crystal	symmetry	functional	calculated band gap by G0W0 [eV]
BaLa2O4	Fd-3m	G₀W₀@r2SCAN	5.21